{"formula": "Au₂TiTe₆", "sg": "#164", "xc": "r2SCAN+D4", "mass per unit volume [g/cc]": 8.14, "E_hull (compound itself excluded from the hull) [meV per atom]": 83, "electronic density of states at the Fermi level N(EF) [per eV per atom]": 0.54}
{"formula": "NiCu₆Sn₂", "sg": "#156", "xc": "r2SCAN", "magnetization M [μB/atom]": 0.0}
{"formula": "RbCaAu₂As₂", "sg": "#164", "xc": "r2SCAN", "modulus of elasticity in shear [GPa]": 23, "Young's modulus (Y) [GPa]": 60}
{"formula": "AgFe(CO3)(SeO3)", "sg": "R3", "xc": "r2SCAN+U+rVV10", "magnetization M [μB/atom]": 0.0}
{"formula": "CsCl-type ScAl", "xc": "the RPA on formation and cohesion (on r2SCAN's orbitals)", "compound formation energy from RPA total energies [eV/atom]": -0.46, "cohesive energy in the random-phase approximation [eV/atom]": 4.04}
{"formula": "ZnSbO3F", "sg": "Cm", "xc": "r2SCAN+rVV10", "modulus of elasticity in shear [GPa]": 75, "Young's modulus (Y) [GPa]": 198}
{"formula": "TiMnAl(112)", "sg": "#74", "xc": "r2SCAN", "surface formation energy [J m⁻²]": 1.9}
{"formula": "V₁₉S₃₆", "sg": "#1", "xc": "HSE06", "calculated bandgap energy [eV]": 0.7}
{"formula": "PdGe64", "sg": "R-3m", "case": "(02-21) surface", "xc": "r2SCAN", "work function [eV]": 4.9}
{"formula": "TiTaC₂", "sg": "#194", "xc": "r2SCAN", "magnetization M [μB/atom]": 0.0}
{"formula": "LiSr₂AgTe₂F₂", "sg": "#115", "xc": "HSE06", "magnetization M [μB/atom]": 0.0}
{"formula": "AlGeTe", "sg": "#166", "xc": "HSE06", "calculated bandgap energy [eV]": 1.3}